Computed values

r²SCAN with HSE06 band edges predicts that Cr on the Cu site in tetragonal Cu2BeSiS4 (I-42m) (defect formation energy minimized over growth conditions) (remark: further charges may be stable) has a formation energy at the VBM for charge state +2 of 0.53 eV, a formation energy at the VBM for charge state +1 of 0.59 eV, a formation energy at the VBM for charge state 0 of 1.57 eV, a formation energy at the VBM for charge state -1 of 4.87 eV, a formation energy at the VBM for charge state -2 of 6.67 eV and a formation energy at the VBM for charge state -3 of 10.02 eV.

r2SCAN gives a (1-10)-oriented surface of triclinic Zn3(HPO4)(SeO3)2·H2O (P-1) (terminated by O over half a plane of O, half a plane of Se, H, half a plane of O, ZnSe, O and O) a surface energy σ of 0.5 J/m2.